DFT results

Task: estimate the DFT (r2SCAN) result for monoclinic Y6C2NTe3 (space group C2/m).
Answer: electronic density of states at the Fermi level N(EF) 0.26 per eV per atom

Task: estimate the DFT (r2SCAN) result for rhombohedral RhPd2Ag (space group R-3m).
Answer: electronic density of states at the Fermi level N(EF) 0.98 per eV per atom

Q: What does DFT (r2SCAN) give for In3Ga9Al2 (space group Immm)?
A: The electronic density of states at the Fermi level N(EF) is 0.33 per eV per atom.

Q: What does DFT (r2SCAN) give for TaCo2Cu (space group P4/mmm)?
A: The electronic density of states at the Fermi level N(EF) is 0.12 per eV per atom.

Q: What does DFT (r2SCAN) give for monoclinic NiPdAs6 (space group C2/m)?
A: The electronic density of states at the Fermi level N(EF) is 0.54 per eV per atom.

Task: estimate the DFT (r2SCAN) result for tetragonal K2PaTeO6 (space group P4mm).
Answer: electronic density of states at the Fermi level N(EF) 0.14 per eV per atom

Q: What does DFT (r2SCAN) give for Ni6SiB2 (space group Immm)?
A: The electronic density of states at the Fermi level N(EF) is 0.54 per eV per atom.

Q: What does r2SCAN+rVV10 give for rhombohedral K4Pu3HfS8 (space group R-3m)?
A: The electronic density of states at the Fermi level N(EF) is 0.52 per eV per atom.

Q: What does DFT (r2SCAN) give for hexagonal Y2Ni12As7 (space group P-6)?
A: The electronic density of states at the Fermi level N(EF) is 0.51 per eV per atom.

Q: What does r2SCAN+rVV10 give for SrAuSbSe3 (space group P21/m)?
A: The electronic density of states at the Fermi level N(EF) is 0.072 per eV per atom.

Task: estimate the DFT (r2SCAN) result for LaFeCo3B (space group P6/mmm).
Answer: electronic density of states at the Fermi level N(EF) 0.74 per eV per atom

Q: What does DFT (r2SCAN) give for orthorhombic La2PtSn3 (space group Pmm2)?
A: The electronic density of states at the Fermi level N(EF) is 0.45 per eV per atom.

Task: estimate the DFT (r2SCAN) result for hexagonal Zr3Rh2Ga4 (space group P-6).
Answer: electronic density of states at the Fermi level N(EF) 0.41 per eV per atom

Task: estimate the DFT (r2SCAN) result for Sm-type Tm.
Answer: electronic density of states at the Fermi level N(EF) 0.69 per eV per atom

Q: What does r2SCAN+rVV10 give for monoclinic Ca2YScTe4 (space group P2/m)?
A: The electronic density of states at the Fermi level N(EF) is 0.49 per eV per atom.

Q: What does DFT (r2SCAN) give for tetragonal La2Mn3FeGe4 (space group P-4m2)?
A: The electronic density of states at the Fermi level N(EF) is 0.34 per eV per atom.

Q: What does DFT (r2SCAN) give for rhombohedral PuMn2 (space group R-3m)?
A: The electronic density of states at the Fermi level N(EF) is 0.59 per eV per atom.

Q: What does r2SCAN+rVV10 give for monoclinic Ba2PdBi2 (space group C2/m)?
A: The electronic density of states at the Fermi level N(EF) is 0.47 per eV per atom.

Q: What does DFT (r2SCAN) give for tetragonal TaRuRhGe (space group I-4m2)?
A: The electronic density of states at the Fermi level N(EF) is 0.21 per eV per atom.

Q: What does DFT (r2SCAN) give for Ba3Zn4Sn2 (space group C2/m)?
A: The electronic density of states at the Fermi level N(EF) is 0.43 per eV per atom.

Task: estimate the DFT (r2SCAN) result for orthorhombic Ca2LaZn4Si4 (space group Immm).
Answer: electronic density of states at the Fermi level N(EF) 0.38 per eV per atom

Task: estimate the DFT (r2SCAN) result for tetragonal Sr2NiPd4Sn3 (space group P-4m2).
Answer: electronic density of states at the Fermi level N(EF) 0.54 per eV per atom

Task: estimate the DFT (r2SCAN) result for monoclinic Sc3RhGa3 (space group C2/m).
Answer: electronic density of states at the Fermi level N(EF) 0.45 per eV per atom

Task: estimate the DFT (r2SCAN) result for cubic ScIrPdGa (space group F-43m).
Answer: electronic density of states at the Fermi level N(EF) 0.51 per eV per atom